Simulation summary

crystal; space group; theory; result
Th2AgSi3; P-6m2, #187; r2SCAN; formation energy -0.62 eV per atom
SrLa4Ti4O15; P-3c1, #165; a fit to the RPA's screening (on r2SCAN's bands); inverse range of the screening 1.43 Å⁻¹
Li2PdH4; P4_2/mnm, #136; r2SCAN; formation energy -0.32 eV per atom
Pb2(BO3)F; P1; r2SCAN; "density 7.44 g/cm³; cohesive energy 5.04 eV/atom"
platinum(II) iodide (PtI2); P2_1/c, #14; r2SCAN+D4; "density 7.67 g/cm³; energy above competing phases 46 meV/atom"
MnPt4; I4/m; r2SCAN; formation energy -0.35 eV per atom
SrZn2O3; Cmc2_1, #36; r2SCAN, of the electrons alone, at long wavelengths; "refractive index 1.944; birefringence 0.023"
BaSrMgTeO6; F-43m, #216; r2SCAN; electron effective mass 0.39 electron masses